Relaxed structures from a DFT study of a Si vacancy near the interface of ZrO2/SiO2 on Si(001)

They can include metastable forms and reference structures, such as a clean host or a free molecule. Learned potentials proposed many of the starting structures, and made any amorphous part.

A periodic cell (H4O130Si121Zr33, charge +3, net moment 1 μB), relaxed in HSE06:
288
Lattice="10.8885 0 0 0 10.8885 0 1.0815 -0.3679 38.1182" pbc="T T T"
O 3.015 8.311 0.026
O 2.857 2.758 0.273
Si 4.037 3.868 0.274
Si 2.024 7.071 0.344
O 8.335 8.14 0.331
Si 9.474 9.284 0.255
Si 1.594 1.748 0.431
Si 4.116 9.439 0.442
Si 7.532 1.828 0.55
Si 7.22 6.98 0.506
Si 9.2 3.61 0.625
Si 0.261 8.163 1.595
Si 8.497 0.049 1.743
Si 2.839 0.092 1.673
Si 5.695 2.801 1.702
Si 8.328 5.398 1.85
Si 3.032 5.483 1.755
Si 5.641 8.215 1.754
Si 0.104 2.783 1.891
Si 4.27 1.432 3.03
Si 9.819 6.803 3.038
Si 1.537 9.558 3.032
Si 7.042 9.587 3.043
Si 1.573 4.177 3.095
Si 4.35 6.834 3.139
Si 9.786 1.32 3.225
Si 6.938 4.122 3.2
Si 5.665 0.059 4.397
Si 2.909 8.197 4.408
Si 8.421 8.205 4.381
Si 0.261 -0.026 4.528
Si 8.363 2.73 4.484
Si 2.934 2.805 4.464
Si 0.257 5.499 4.511
Si 5.626 5.481 4.556
Si 1.605 1.403 5.825
Si 6.983 1.385 5.813
Si 9.752 4.107 5.816
Si 7.082 6.808 5.802
Si 9.733 9.52 5.817
Si 4.242 9.591 5.76
Si 4.256 4.18 5.924
Si 1.62 6.875 5.87
Si 5.848 8.405 6.964
Si 8.366 0.018 7.132
Si 2.941 0.044 7.2
Si 5.621 2.731 7.171
Si 0.234 2.759 7.178
Si 8.408 5.459 7.205
Si 11.071 8.168 7.184
Si 2.968 5.597 7.335
Si 9.726 1.369 8.504
Si 7 4.074 8.498
Si 1.567 9.515 8.496
Si 4.306 1.386 8.563
Si 1.582 4.148 8.559
Si 9.751 6.807 8.575
Si 7.044 9.569 8.583
Si 2.903 8.113 9.838
Si 5.664 0.022 9.91
Si 11.043 -0.042 9.87
Si 8.336 2.682 9.912
Si 2.93 2.764 9.881
Si 11.067 5.418 9.935
Si 8.371 8.156 9.915
Si 5.705 5.315 9.989
Si 1.541 1.35 11.108
Si 9.665 4.056 11.244
Si 1.58 6.774 11.239
Si 6.952 6.828 11.245
Si 4.358 9.441 11.171
Si 7.01 1.332 11.332
Si 4.267 4.066 11.335
Si 9.695 9.521 11.304
Si 2.932 0.007 12.396
Si 11.045 2.623 12.486
Si 8.294 5.407 12.613
Si 11.1 8.154 12.603
Si 8.312 -0.068 12.741
Si 5.667 2.688 12.711
Si 2.948 5.503 12.662
Si 5.656 8.157 12.688
Si 1.51 4.023 13.749
Si 1.653 9.568 13.778
Si 4.241 1.251 13.932
Si 9.698 6.794 13.934
Si 9.761 1.293 13.969
Si 6.974 4.089 14.082
Si 4.234 6.899 14.102
Si 6.989 9.457 14.201
Si 2.601 2.493 15.105
Si 10.902 5.162 15.097
Si 0.534 0.148 15.203
Si 8.697 2.926 15.248
Si 3.262 8.756 15.273
Si 5.081 10.379 15.273
Si 5.826 5.741 15.382
Si 8.239 7.825 15.514
O 1.532 1.369 15.587
O 9.809 4.061 15.653
O 7.059 6.736 15.74
H 0.783 5.825 16.167
O 3.035 3.292 16.43
O 8.154 2.156 16.558
O 11.198 10.209 16.58
H 5.364 -0.041 16.656
O 2.479 8.639 16.713
O 5.096 5.418 16.777
O 8.914 8.068 16.971
Si 1.278 9.347 17.594
O 6.471 3.558 17.869
Si 2.565 3.365 17.998
O 10.031 5.905 18.005
Si 7.843 2.717 18.067
O 1.054 3.989 18.078
Si 5.307 4.635 18.187
O 11.22 8.224 18.239
Si 9.781 7.486 18.253
O 9.218 3.478 18.486
O 2.625 1.88 18.584
O 3.815 4.182 18.648
Si 10.492 4.493 18.692
O 1.962 10.26 18.716
O 7.42 1.532 19.038
O 5.936 5.545 19.35
Si 2.048 0.753 19.584
O 9.007 7.746 19.66
O 11.434 1.237 19.95
O 6.626 10.106 20.034
Si 7.509 0.561 20.328
O 10.707 4.731 20.251
O 9.104 0.269 20.48
O 2.937 0.588 20.904
Si 6.376 5.201 20.883
Si 10.365 1.024 21.126
O 7.823 4.548 21.125
Si 9.195 8.004 21.27
Zr 5.966 8.829 21.384
O 5.283 4.166 21.51
O 6.361 6.674 21.564
O 10.387 8.949 21.607
O 7.065 1.219 21.72
O 3.257 5.765 21.757
O 10.017 2.418 21.936
Zr 9.71 4.471 21.897
O 4.128 8.24 21.948
O 9.313 6.598 22.115
O 7.856 8.594 22.07
O 2.861 3.156 22.233
O 1.542 7.683 22.245
Si 3.897 4.376 22.283
O 11.003 0.276 22.414
Si 3.013 7.189 22.466
O 5.361 10.301 22.665
Zr 3.146 1.04 22.839
O 11.279 4.806 23.22
Zr 0.682 9.226 23.191
Zr 7.575 6.657 23.406
O 2.57 9.968 23.356
Zr 6.576 0.871 23.625
O 4.879 1.953 23.679
O 1.593 1.82 23.797
O 3.855 4.601 23.934
O 6.467 5.041 23.936
Zr 10.424 1.548 24.045
O 8.851 4.888 24.002
O 8.406 2.017 24.091
O 3.342 7.218 24.132
O 5.877 7.636 24.125
Zr 1.848 3.835 24.241
Zr 4.422 9.218 24.233
Zr 10.421 6.034 24.821
O 11.455 7.843 24.764
O 10.638 10.634 24.845
O 8.721 7.457 24.866
O 6.222 10.172 24.988
Zr 7.508 3.637 25.138
Zr 5.027 5.949 25.095
O 3.702 0.326 25.179
O 10.999 3.083 25.344
O 1.374 5.49 25.546
O 6.575 1.7 25.629
Zr 4.534 2.213 25.821
O 2.705 3.028 25.984
O 5.587 4.03 26.052
Zr 2.131 7.323 26.125
O 3.701 8.771 26.133
O 6.696 6.287 26.447
O 3.747 6.04 26.633
O 8.601 9.778 26.624
O 9.778 6.011 26.7
Zr 6.807 -0.227 26.865
Zr 8.3 7.597 26.876
Zr 10.518 10.436 26.903
O 1.469 0.798 27.006
O 7.985 3.759 27.041
O 1.278 9.139 27.001
Zr 3.024 10.478 27.022
O 9.934 1.478 27.163
Zr 0.934 2.742 27.242
O 4.705 0.904 27.46
O 6.504 8.836 27.697
Zr 6.498 4.926 28.012
O 9.979 7.952 28.128
O 1.874 6.869 28.181
O 7.259 1.146 28.306
O 10.389 3.934 28.332
Zr 8.886 2.499 28.532
O 2.25 3.767 28.451
O 4.911 3.674 28.597
Zr 3.352 5.481 28.623
O 8.031 6.189 28.671
Zr 9.963 5.889 28.858
O 5.2 6.402 28.985
O 2.795 9.679 29.005
O 10.623 10.345 29.015
Zr 0.835 8.532 29.109
Zr 5.6 1.886 29.334
O 0.887 1.888 29.546
Zr 5.795 8.332 29.534
O 7.295 3.464 29.562
O 5.395 10.481 29.794
O 3.731 1.51 30.053
Zr 2.347 2.968 30.35
O 11.036 6.981 30.269
O 9.228 1.854 30.437
O 2.864 5.121 30.521
O 7.395 8.238 30.559
Zr 10.882 0.493 30.74
Zr 3.6 10.356 30.658
O 9.554 4.621 30.958
O 0.947 9.377 31.035
O 4.448 8.487 31.08
O 5.864 2.476 31.426
Zr 7.924 3.242 31.551
O 1.955 0.876 31.793
O 1.084 3.693 31.863
Si 7.721 8.438 32.123
O 3.543 3.417 32.222
Si 10.603 4.5 32.16
O 7.097 4.929 32.297
Zr 11.167 7.891 32.279
O 2.434 7.229 32.443
O 9.184 7.895 32.408
O 9.891 0.09 32.464
O 7.459 9.979 32.522
Zr 2.535 5.201 32.611
Si 4.841 2.608 32.68
O 11.249 5.837 32.782
O 7.851 1.741 32.858
O 3.226 9.862 32.889
O 6.541 7.603 32.956
Si 8.426 0.264 33.106
O 4.251 1.16 33.125
Zr 4.095 7.983 33.122
Si 2.753 0.493 33.165
O 4.764 5.966 33.173
O 9.838 3.606 33.319
Si 6.407 5.959 33.288
O 5.437 3.318 34.038
O 11.223 8.701 34.129
O 1.942 0.796 34.509
O 2.429 5.229 34.605
O 8.294 0.08 34.746
O 7.217 5.857 34.72
Si 10.028 3.451 34.945
O 3.445 7.648 35.024
O 11.539 2.894 35.357
O 8.847 2.518 35.516
Si 5.13 2.789 35.54
O 9.663 4.91 35.544
O 9.292 7.465 35.502
Si 10.79 8.131 35.544
Si 1.979 1.95 35.635
O 3.512 2.528 35.602
Si 2.47 6.485 35.597
Si 7.846 1.262 35.73
O 6.236 1.594 35.739
Si 8.514 6.059 35.665
O 11.871 7.019 35.999
O 5.447 3.789 36.825
O 10.81 9.227 36.811
O 1.891 1.253 37.124
O 2.918 5.91 37.088
O 7.893 6.005 37.191
O 8.154 0.796 37.265
H 10.801 3.711 37.449
H 5.831 9.651 37.352

A periodic cell (H8O260Si243Zr66, charge +2), relaxed in HSE06:
577
Lattice="10.8885 10.8885 0 -10.8885 10.8885 0 1.0815 -0.3679 38.1182" pbc="T T T"
O -7.874 8.28 -0.001
O -8.026 13.614 0.202
O 2.861 13.613 0.202
O -2.562 8.116 0.26
Si -1.418 9.266 0.284
Si -6.845 14.734 0.297
Si 4.037 14.736 0.3
O -2.563 19.004 0.261
Si -1.417 20.153 0.283
Si 1.602 1.726 0.436
Si 2.011 7.047 0.378
Si 4.11 9.391 0.444
Si 1.597 12.614 0.429
Si 2.013 17.942 0.384
Si -3.675 6.969 0.521
Si -6.776 9.397 0.462
Si -3.679 17.857 0.51
Si -1.698 3.578 0.646
Si -3.376 12.679 0.587
Si 7.517 12.687 0.588
Si -1.706 14.46 0.637
Si 0.252 8.14 1.563
Si 2.831 10.942 1.64
Si 0.25 19.035 1.57
Si 3.033 5.456 1.727
Si -2.403 10.902 1.733
Si 8.493 10.908 1.733
Si -8.056 10.952 1.663
Si -5.211 13.664 1.678
Si 5.684 13.668 1.682
Si 3.033 16.348 1.732
Si -2.563 5.384 1.84
Si -5.249 8.185 1.77
Si 5.64 8.192 1.76
Si -2.578 16.27 1.823
Si 0.111 2.758 1.883
Si 0.104 13.644 1.872
Si -1.082 6.799 3.033
Si -9.355 9.529 3.025
Si 1.524 9.536 3.011
Si -6.606 12.278 3.018
Si 4.268 12.269 2.995
Si -1.094 17.671 3.013
Si 1.575 4.161 3.091
Si -6.546 6.796 3.146
Si 4.344 6.801 3.133
Si -3.851 9.567 3.063
Si 7.038 9.57 3.058
Si 1.564 15.044 3.078
Si -1.1 1.291 3.217
Si -3.96 4.107 3.185
Si -1.105 12.179 3.209
Si -3.96 14.987 3.176
Si -7.974 8.185 4.408
Si -2.485 8.161 4.391
Si 2.91 8.185 4.386
Si -5.257 10.906 4.406
Si 5.652 10.924 4.395
Si -7.96 13.646 4.424
Si 2.93 13.63 4.396
Si -2.47 19.068 4.381
Si -2.531 2.709 4.459
Si 0.238 5.477 4.481
Si 5.637 5.465 4.541
Si -10.626 10.837 4.517
Si 0.254 10.832 4.513
Si -2.539 13.591 4.457
Si 0.219 16.371 4.459
Si -5.246 5.464 4.558
Si -1.151 4.094 5.804
Si -3.833 6.832 5.824
Si 1.591 6.875 5.832
Si -6.601 9.535 5.783
Si -1.161 9.499 5.809
Si 4.244 9.564 5.763
Si -3.904 12.24 5.795
Si -9.275 12.259 5.818
Si 1.598 12.263 5.798
Si 6.981 12.258 5.806
Si -1.15 14.97 5.786
Si 4.25 14.969 5.824
Si -3.815 17.686 5.811
Si 1.572 17.726 5.799
Si -1.142 20.38 5.821
Si 4.278 4.111 5.867
Si 5.796 8.34 7.017
Si 0.218 2.727 7.148
Si -2.535 10.875 7.137
Si 8.37 10.889 7.116
Si -2.503 5.445 7.188
Si 2.894 5.473 7.194
Si -5.23 8.182 7.16
Si 0.181 8.156 7.187
Si -7.936 10.895 7.184
Si 2.946 10.924 7.185
Si -5.254 13.591 7.163
Si 0.212 13.613 7.155
Si 5.635 13.622 7.163
Si -2.475 16.333 7.19
Si 2.91 16.356 7.16
Si 0.216 19.04 7.188
Si -1.171 1.36 8.515
Si -3.892 4.08 8.526
Si -6.595 6.803 8.515
Si -9.315 9.522 8.526
Si -3.867 9.535 8.526
Si 1.577 9.511 8.489
Si -1.178 12.24 8.483
Si 4.31 12.276 8.547
Si -3.896 14.968 8.487
Si 1.559 14.998 8.511
Si 1.562 4.116 8.555
Si -1.156 6.799 8.565
Si 7.037 9.556 8.571
Si -6.578 12.251 8.553
Si -1.131 17.689 8.561
Si 2.941 2.753 9.87
Si -5.246 5.44 9.89
Si 0.179 5.426 9.922
Si -7.936 8.172 9.885
Si -2.535 8.164 9.907
Si 2.918 8.168 9.889
Si 8.385 8.164 9.907
Si -5.201 10.895 9.898
Si 0.165 10.854 9.859
Si 5.683 10.928 9.902
Si 11.054 10.855 9.855
Si -2.544 13.585 9.895
Si 8.338 13.589 9.883
Si 2.948 13.674 9.866
Si 0.215 16.322 9.914
Si 5.684 5.363 9.951
Si 1.546 1.361 11.114
Si 1.557 12.256 11.086
Si -1.221 4.067 11.241
Si 1.588 6.776 11.235
Si 6.961 6.841 11.232
Si -6.538 9.521 11.232
Si 4.382 9.482 11.193
Si -1.204 14.965 11.217
Si 1.586 17.702 11.246
Si 4.273 4.085 11.311
Si -3.909 6.803 11.255
Si -1.189 9.523 11.284
Si 9.705 9.535 11.301
Si -3.871 12.231 11.311
Si 7.025 12.244 11.327
Si 4.312 14.99 11.302
Si 2.943 10.931 12.399
Si -7.93 10.956 12.434
Si 0.162 2.64 12.472
Si 0.17 13.526 12.464
Si -2.568 5.447 12.615
Si 0.217 8.165 12.597
Si -2.577 16.318 12.59
Si 2.963 16.401 12.639
Si 0.217 19.049 12.604
Si 2.954 5.505 12.658
Si -5.212 8.169 12.668
Si 5.673 8.168 12.686
Si -2.564 10.834 12.726
Si 8.325 10.841 12.732
Si -5.211 13.598 12.693
Si 5.667 13.612 12.691
Si 1.517 4.028 13.748
Si 1.524 14.926 13.732
Si -9.229 9.591 13.778
Si 1.662 9.583 13.765
Si 4.261 12.173 13.926
Si -1.185 17.699 13.934
Si -1.161 6.802 13.952
Si -6.627 12.191 13.96
Si -1.114 12.196 13.95
Si 9.777 12.199 13.969
Si -6.64 6.915 14.088
Si 4.242 6.91 14.095
Si -3.896 14.999 14.058
Si 6.997 14.995 14.074
Si -3.888 9.466 14.183
Si 7.003 9.473 14.191
Si 2.615 2.513 15.113
Si 0.035 5.172 15.105
Si 2.608 13.394 15.092
Si 0.021 16.058 15.076
Si 0.554 0.17 15.2
Si -2.177 2.95 15.237
Si 0.549 11.057 15.187
Si -2.178 13.834 15.223
Si -7.615 8.771 15.256
Si 3.271 8.772 15.255
Si -5.792 10.396 15.261
Si 5.088 10.398 15.254
Si -5.043 5.76 15.362
Si 5.842 5.754 15.366
Si -2.642 7.839 15.505
Si 8.241 7.832 15.506
O 1.555 1.383 15.619
O 1.545 12.271 15.606
O -1.062 4.076 15.683
O -1.068 14.961 15.669
O -3.818 6.752 15.776
O 7.058 6.753 15.78
H 0.821 5.798 16.187
H 0.789 16.712 16.155
O 3.032 3.321 16.45
O 3.044 14.189 16.432
O 0.317 10.232 16.577
H 5.365 10.845 16.647
O -2.729 13.076 16.551
O 8.176 13.068 16.568
O 0.317 21.128 16.594
O 2.491 8.656 16.713
H -5.509 10.835 16.655
O 2.495 19.547 16.717
O 5.117 5.402 16.771
O 5.117 16.311 16.771
O -1.974 8.09 16.983
O -1.971 18.971 16.978
Si 1.287 9.365 17.573
Si 1.291 20.253 17.578
O -4.412 14.441 17.925
O 6.483 14.455 17.907
Si 2.575 3.385 18.006
O -0.85 5.928 18.032
Si 2.58 14.269 17.988
O -0.846 16.812 18.028
O 1.064 4.004 18.12
Si -3.027 13.612 18.058
Si 7.86 13.618 18.064
O 1.068 14.89 18.096
Si 5.314 4.643 18.183
Si -1.1 7.513 18.245
O 0.339 8.251 18.247
Si 5.316 15.539 18.175
Si -1.096 18.398 18.242
O 0.342 19.136 18.247
O -1.664 3.495 18.522
O -1.66 14.378 18.503
O -8.25 12.792 18.612
O 2.637 12.791 18.604
O 3.824 4.2 18.667
Si -0.391 4.513 18.701
O -8.919 10.269 18.726
O 1.966 10.272 18.717
O 3.826 15.085 18.65
Si -0.385 15.394 18.688
O -3.421 12.413 19.033
O 7.447 12.431 19.047
O -4.955 5.561 19.356
O 5.938 5.563 19.353
Si -8.835 11.649 19.58
Si 2.052 11.651 19.574
O -1.867 7.768 19.671
O -1.866 18.652 19.666
O 0.551 1.245 19.961
O -4.252 10.115 20.045
O 6.634 10.119 20.046
O 0.549 12.134 19.955
O -0.181 4.75 20.269
Si -3.366 11.46 20.329
Si 7.518 11.464 20.332
O -0.176 15.621 20.258
O -1.777 11.152 20.522
O 9.109 11.158 20.512
Si -4.517 5.208 20.881
O -7.954 11.483 20.914
O 2.933 11.484 20.907
Si -4.513 16.097 20.879
Si -0.512 1.031 21.136
O -3.07 4.56 21.146
Si -0.509 11.919 21.136
O -3.066 15.448 21.142
Si -1.691 8.011 21.276
Si -1.688 18.898 21.271
Zr -4.918 8.831 21.377
Zr 5.972 8.832 21.379
O -5.605 15.064 21.516
O 5.281 15.062 21.517
O -4.533 6.678 21.574
O 6.359 6.679 21.572
O -0.511 8.959 21.647
O -0.506 19.846 21.638
O -3.828 12.123 21.717
O 7.063 12.12 21.725
O 3.255 5.774 21.763
O 3.255 16.663 21.764
Zr -1.177 4.478 21.897
Zr -1.171 15.366 21.89
O -0.864 2.422 21.951
O -6.757 8.248 21.965
O 4.133 8.248 21.957
O -0.862 13.31 21.952
O -1.574 6.605 22.125
O -3.036 8.595 22.076
O 7.857 8.594 22.073
O -1.57 17.492 22.12
O 2.86 3.166 22.24
O 2.857 14.054 22.239
Si 3.897 4.384 22.285
O 1.546 7.693 22.254
Si 3.895 15.272 22.286
O 1.544 18.58 22.256
O 0.133 0.286 22.424
O 0.145 11.177 22.422
Si 3.017 7.198 22.473
Si 3.015 18.086 22.475
O -5.516 10.3 22.666
O 5.372 10.3 22.668
Zr -7.746 11.934 22.838
Zr 3.142 11.934 22.833
O 0.39 4.812 23.232
Zr 0.687 9.235 23.208
O 0.392 15.699 23.229
Zr 0.685 20.123 23.206
Zr -3.313 6.657 23.408
O -8.312 9.975 23.367
O 2.58 9.975 23.366
Zr -3.31 17.545 23.405
Zr -4.31 11.766 23.62
Zr 6.578 11.766 23.625
O -6.009 12.843 23.679
O 4.876 12.841 23.68
O 1.598 1.828 23.809
O 1.602 12.716 23.813
O 3.857 4.609 23.937
O -4.422 5.042 23.941
O 3.855 15.496 23.937
O -4.42 15.932 23.939
O -2.037 4.894 24.015
O -2.035 15.782 24.012
Zr -0.46 1.555 24.054
O 3.346 7.225 24.138
O -5.009 7.637 24.139
O 5.882 7.638 24.134
Zr -0.458 12.443 24.053
O -2.478 12.905 24.095
O 8.41 12.907 24.099
O 3.344 18.111 24.141
Zr -6.459 9.222 24.236
Zr 4.43 9.223 24.239
Zr 1.85 3.842 24.25
Zr 1.85 14.73 24.252
Zr -0.467 6.041 24.829
O 0.57 7.848 24.776
O -0.248 10.637 24.849
Zr -0.467 16.929 24.828
O 0.569 18.737 24.776
O -2.168 7.461 24.873
O 10.639 10.637 24.851
O -2.167 18.349 24.871
O -4.66 10.177 24.989
O 6.229 10.176 24.992
Zr 5.032 5.952 25.1
Zr -3.378 14.529 25.141
Zr 7.508 14.53 25.144
Zr 5.03 16.839 25.103
O -7.18 11.217 25.188
O 3.71 11.214 25.192
O 0.114 3.086 25.354
O 0.113 13.973 25.353
O 1.376 5.495 25.554
O -4.311 12.592 25.628
O 6.575 12.592 25.63
O 1.375 16.383 25.553
Zr -6.352 13.099 25.827
Zr 4.534 13.098 25.828
O 2.711 3.032 25.989
O 2.71 13.921 25.992
Zr 2.137 7.325 26.135
O -7.183 8.775 26.139
O 3.707 8.774 26.141
O -5.299 14.92 26.053
O 5.588 14.92 26.056
Zr 2.136 18.214 26.135
O -4.19 6.288 26.453
O 6.699 6.289 26.451
O 3.752 6.041 26.635
O -2.285 9.78 26.63
O 8.603 9.78 26.632
O 3.75 16.931 26.637
O -1.107 6.016 26.707
O -1.107 16.905 26.705
Zr -2.586 7.598 26.885
Zr 8.303 7.598 26.884
Zr -0.367 10.436 26.915
Zr 10.521 10.437 26.916
Zr -4.079 10.666 26.869
Zr 6.809 10.666 26.872
O 1.474 0.798 27.006
O -2.899 3.764 27.043
O 1.284 9.141 27.009
Zr -7.86 10.478 27.035
Zr 3.029 10.477 27.036
O 1.474 11.686 27.006
O -2.898 14.652 27.04
O 1.283 20.03 27.009
O -0.952 1.478 27.168
O -0.952 12.366 27.167
Zr 0.939 2.741 27.257
Zr 0.94 13.629 27.259
O -6.175 11.792 27.464
O 4.712 11.793 27.466
O -4.389 8.845 27.7
O 6.499 8.844 27.701
Zr -4.386 4.927 28.021
Zr -4.385 15.815 28.018
O -0.908 7.956 28.135
O -0.908 18.844 28.135
O 1.89 6.878 28.188
O 1.888 17.766 28.189
O -0.495 3.939 28.332
O -3.624 12.04 28.306
O 7.265 12.04 28.308
O -0.496 14.828 28.331
O 2.255 3.77 28.451
Zr -1.997 13.391 28.541
Zr 8.892 13.392 28.544
O 2.255 14.659 28.454
Zr 3.36 5.48 28.634
O -5.971 14.566 28.596
O 4.917 14.568 28.599
Zr 3.358 16.37 28.637
O -2.856 6.195 28.675
O -2.856 17.083 28.674
Zr -0.925 5.89 28.877
Zr -0.924 16.779 28.876
O -5.683 6.405 28.987
O 5.207 6.404 28.986
O -8.089 9.69 29.016
O 2.799 9.69 29.018
O -0.262 10.348 29.017
O 10.625 10.348 29.019
Zr 0.836 8.532 29.125
Zr 0.836 19.421 29.125
Zr -5.283 12.777 29.348
Zr 5.606 12.779 29.349
O 0.889 1.891 29.537
Zr -5.1 8.338 29.543
Zr 5.789 8.337 29.544
O 0.89 12.78 29.536
O -3.587 14.358 29.562
O 7.302 14.359 29.564
O -5.482 10.499 29.805
O 5.407 10.498 29.804
O -7.158 12.406 30.042
O 3.732 12.407 30.044
O 0.157 6.974 30.265
O 0.157 17.863 30.265
Zr 2.345 2.973 30.358
O -1.65 12.75 30.434
O 9.239 12.75 30.437
Zr 2.346 13.861 30.36
O 2.871 5.116 30.52
O 2.871 16.004 30.522
O -3.498 8.234 30.557
O 7.393 8.236 30.556
Zr -7.279 10.367 30.674
Zr 3.612 10.367 30.673
Zr -0.002 11.383 30.749
Zr 10.886 11.384 30.75
O -1.331 4.635 30.946
O -1.33 15.524 30.944
O 0.931 9.378 31.042
O 0.934 20.266 31.042
O -6.442 8.496 31.076
O 4.447 8.496 31.076
O -5.03 13.383 31.422
O 5.858 13.384 31.424
Zr -2.963 14.141 31.565
Zr 7.925 14.141 31.568
O 1.953 0.879 31.783
O 1.953 11.767 31.78
O 1.077 3.697 31.858
O 1.077 14.585 31.86
Si -3.17 8.433 32.124
Si 7.719 8.434 32.123
O 3.535 3.413 32.223
Si -0.291 4.506 32.16
O 3.535 14.301 32.227
Si -0.291 15.395 32.16
O -3.799 4.94 32.285
Zr 0.28 7.899 32.316
O -3.801 15.829 32.276
Zr 0.281 18.788 32.315
O 2.432 7.229 32.438
O -1.706 7.885 32.388
O 2.433 18.117 32.438
O -1.705 18.775 32.389
O -3.426 9.976 32.51
O 7.463 9.976 32.512
O -1.003 10.985 32.458
O 9.886 10.985 32.46
Zr 2.534 5.2 32.633
Zr 2.534 16.088 32.636
Si -6.05 13.498 32.687
Si 4.839 13.498 32.689
O 0.358 5.84 32.782
O -3.048 12.621 32.826
O 7.84 12.62 32.829
O 0.358 16.728 32.783
O 6.535 7.604 32.95
O -7.678 9.86 32.88
O 3.209 9.859 32.879
O -4.353 7.604 32.954
Zr -6.804 7.981 33.149
Zr 4.083 7.981 33.149
Si -2.468 11.151 33.11
Si 8.42 11.151 33.112
O -6.636 12.032 33.081
O 4.253 12.03 33.08
O 4.758 5.967 33.162
Si -8.142 11.383 33.165
Si 2.747 11.383 33.162
O 4.76 16.855 33.167
O -1.071 3.61 33.3
Si -4.485 5.958 33.297
Si 6.402 5.958 33.289
O -1.074 14.5 33.299
O -5.454 14.201 34.038
O 5.437 14.198 34.041
O 0.308 8.715 34.135
O 0.311 19.605 34.134
O 1.933 0.796 34.497
O 1.931 11.687 34.492
O 2.435 5.23 34.6
O 2.435 16.123 34.604
O -3.678 5.85 34.715
O -2.608 10.971 34.737
O 8.281 10.971 34.739
O -3.677 16.738 34.705
Si -0.873 3.447 34.944
Si -0.875 14.337 34.943
O 3.427 7.636 35.014
O 3.427 18.53 35.014
O 0.643 2.888 35.321
O 0.643 13.78 35.317
O -1.236 4.91 35.52
O -1.615 7.463 35.47
O -2.063 13.4 35.476
O 8.826 13.4 35.477
O -1.239 15.8 35.52
O -1.614 18.354 35.464
Si 1.973 1.945 35.643
O 3.502 2.527 35.554
Si 2.454 6.474 35.624
Si -0.123 8.139 35.564
Si 1.972 12.836 35.638
O 3.503 13.416 35.552
Si -5.764 13.678 35.559
Si 5.125 13.677 35.561
Si 2.456 17.369 35.626
Si -0.122 19.029 35.563
Si -2.387 6.057 35.682
Si -3.054 12.143 35.749
O -4.664 12.469 35.715
O 6.226 12.468 35.719
Si -2.388 16.949 35.674
Si 7.836 12.143 35.751
O 0.956 7.001 35.949
O 0.956 17.893 35.952
O -0.08 9.217 36.817
O -5.444 14.672 36.823
O 5.444 14.671 36.826
O -0.083 20.108 36.817
O 1.89 1.242 37.11
O 2.886 5.901 37.092
O 1.889 12.13 37.102
O 2.891 16.8 37.095
O -3.009 5.993 37.188
O -3.02 16.893 37.176
O -2.732 11.681 37.26
O 8.163 11.683 37.263
H -0.123 3.648 37.446
H -5.052 9.611 37.374
H 5.842 9.598 37.357
H -0.137 14.534 37.437
O 4.107 7.892 38.105
